Calculated properties

According to r2SCAN+rVV10, AgC$_{2}$O$_{2}$ in P2$_{1}$/c, monoclinic has a m$_{h}$ at 2° to [001] of 1.8 m0, a b-axis hole effective mass of 3.3 m0 and a valence-band hole effective mass at an angle of 2° to the reciprocal axis a* of 4.1 m0.
According to r2SCAN, SrIrF6 in R-3 has a basal-plane hole effective mass of 15 m0 and a hole effective mass along c of 13 m0.